tetragonal AlInAs₂(100) [zincblende (110)] grown on B3 AlSb(100) was studied in r2SCAN+rVV10, where its shortest distance across equals 2.40 Å and its interface dipole equals -0.746 eV. Within r2SCAN+rVV10 with HSE06 band edges, cubic pyrochlore Ca₂Ta₂O₇(110) covered by t-ZrO₂(001), fit 3 is found to have a valence offset (film less substrate) of -1.40 eV and a conduction offset (film less substrate) of 0.583 eV. Within r2SCAN+rVV10, orthorhombic GdScO₃(001) grown on tetragonal CuInSe₂(110) is found to have a work of separation of 1.20 J/m², a shortest distance across of 2.00 Å and an interface dipole of -1.10 eV. Pm-3m TiIr3(110) on Pnma Ca2GeO4(010) was studied in r2SCAN+rVV10 with HSE06 band edges (remark: this method failed a lab check: a barrier's change between two metals on one substrate), where its electron barrier equals 0.976 eV and its hole barrier equals 4.48 eV. aluminum containing dissolved rhodium at 600 kelvin was studied in r²SCAN, where its free energy of segregation to grain boundaries equals -0.479 eV, its segregation energy at the deepest site equals -0.704 eV and its volume added per dissolved atom equals -6.88 Å³. 3C-Ag(100) deposited on cubic Li₂S(111) was studied in r2SCAN+rVV10 with HSE06 band edges (remark: this method failed a lab check: a barrier's change between two metals on one substrate), where its electron barrier equals 1.92 eV and its hole barrier equals 2.40 eV. a vertical WSe₂/MgPSe₃ heterostructure of monolayers was studied in r2SCAN+rVV10 with HSE06 band edges (remark: this method failed a lab check: barrier for holes), where its hole barrier from the lower sheet into the upper equals -1.37 eV. Within a dielectric-dependent hybrid + SOC, the Pb₀.₅Sr₀.₅HfO₃/BaSnO₃ interface, strained to PrScO₃ (001) (remark: this method failed a lab check: barrier for electrons) is found to have an electron barrier from the first layer into the second of -2.06 eV. Within r2SCAN+rVV10, Fm-3m Pt(111) on P42/mbc SeO2(100) is found to have a shortest distance across of 2.10 Å and an interface dipole of 0.586 eV. orthorhombic LaYO₃(100) covered by orthorhombic SrZrO₃(001) was studied in r2SCAN+rVV10 with HSE06 band edges, where its valence offset (film less substrate) equals -0.504 eV and its conduction offset (film less substrate) equals -1.56 eV. Within r2SCAN+rVV10 with HSE06 band edges, SrF₂(111) covered by Ca(111) is found to have an electron barrier of 1.15 eV. Within r2SCAN+rVV10, cubic SrCl₂(111) grown on orthorhombic Sr₃Sn₂O₇(100) is found to have a work of separation of 0.420 J/m², a shortest distance across of 2.43 Å and an interface dipole of 1.04 eV. Within r2SCAN+rVV10 with HSE06 band edges, B1 KF(100) covered by cubic GaN(110) is found to have a valence offset (film less substrate) of 3.64 eV and a conduction offset (film less substrate) of -1.75 eV. Pm-3m CuAu3(100) on I-42d CuBS2(110) was studied in r2SCAN+rVV10 with HSE06 band edges (remark: this method failed a lab check: a barrier's change between two metals on one substrate), where its electron barrier equals 1.50 eV and its hole barrier equals 1.24 eV. Fm-3m Ir2P(110) on F-43m ScPdSb(110) was studied in r2SCAN+rVV10 with HSE06 band edges (remark: this method failed a lab check: a barrier's change between two metals on one substrate), where its electron barrier equals 0.513 eV and its hole barrier equals -0.113 eV. ZrS₃ monolayer on a PdTe₂ electrode was studied in r2SCAN+rVV10, where its unrelaxed work of separation equals 0.288 J/m², its spacing equals 3.39 Å, its work function of the contact equals 4.79 eV and its change of vacuum level on adding the sheet equals 0.0692 eV. Within r2SCAN+rVV10 with HSE06 band edges, rhombohedral Ba₃As₂O₈(011̄2) covered by orthorhombic Sb₂S₃(100) is found to have a valence offset (film less substrate) of 2.17 eV and a conduction offset (film less substrate) of -2.31 eV. tetragonal LaOBr(001) grown on cubic CaS(100) was studied in r2SCAN+rVV10, where its work of separation equals 0.467 J/m², its shortest distance across equals 3.00 Å and its interface dipole equals 0.244 eV. hexagonal Hf(0001) deposited on orthorhombic BiInO₃(100) was studied in r2SCAN+rVV10 with HSE06 band edges (remark: this method failed a lab check: a barrier's change between two metals on one substrate), where its electron barrier equals 1.95 eV and its hole barrier equals 1.89 eV. Within r2SCAN+rVV10, cubic Pd₃Sn(110) grown on cubic Cu₃NbS₄(110), fit 2 (remark: this method failed a lab check: work of separation) is found to have a work of separation of 1.55 J/m². Within r2SCAN+rVV10 with HSE06 band edges, tetragonal CdZnTe₂(100) [zincblende (110)] covered by TiO₂(110) (P4₂/mnm) is found to have a valence offset (film less substrate) of -2.72 eV and a conduction offset (film less substrate) of -0.870 eV. face-centered cubic Pt(111) grown on orthorhombic SrV₂O₆(100) was studied in r2SCAN+rVV10 (remark: this method failed a lab check: work of separation), where its work of separation equals 0.366 J/m². Within r2SCAN+rVV10 with HSE06 band edges, cubic Ir(111) deposited on hexagonal CdS(101̄0) (remark: this method failed a lab check: a barrier's change between two metals on one substrate) is found to have an electron barrier of 0.290 eV and a hole barrier of 1.90 eV. Within r2SCAN+rVV10, β-Ta₂N(0001) grown on trigonal BaMg₂Sb₂(0001) is found to have a shortest distance across of 2.77 Å and an interface dipole of 1.70 eV. hexagonal CrSb(101̄0) grown on hexagonal Nb₂GaC(0001) was studied in r2SCAN+rVV10, where its work of separation equals 3.04 J/m², its shortest distance across equals 2.77 Å and its contact potential equals 0.245 eV. Within r2SCAN+rVV10 with HSE06 band edges, cubic Ge(111) covered by rhombohedral RbErO₂(0001) (remark: 4f levels left out) is found to have a valence offset (film less substrate) of -1.00 eV and a conduction offset (film less substrate) of 3.42 eV. Within r2SCAN+rVV10 with HSE06 band edges, R-3m CuGaO2(01-12) on F-43m InP(100) is found to have a valence offset (film less substrate) of -0.769 eV and a conduction offset (film less substrate) of 0.289 eV. Within r2SCAN+rVV10, P63/mmc VP(10-10) on I-42d ZnSnSb2(100) (remark: this method failed a lab check: work of separation) is found to have a work of separation of 0.974 J/m². B3 BeTe(110) grown on anti-K2NiF4-type Ca₄Bi₂O(001) was studied in r2SCAN+rVV10, where its work of separation equals 0.254 J/m², its shortest distance across equals 3.39 Å and its interface dipole equals -0.174 eV. body-centered cubic Ta(100) grown on tetragonal AgGaS₂(110) was studied in r2SCAN+rVV10, where its shortest distance across equals 2.43 Å and its interface dipole equals -0.803 eV. Within r2SCAN+rVV10 with HSE06 band edges, Fm-3m Rb2S(110) on I-42d CuGaS2(110) is found to have a valence offset (film less substrate) of -0.720 eV and a conduction offset (film less substrate) of 0.0565 eV. IrRe/a-Al₂O₃ was studied in r2SCAN with HSE06 band edges (remark: a learned potential made the glass; doubtful), where its hole barrier equals 3.60 eV.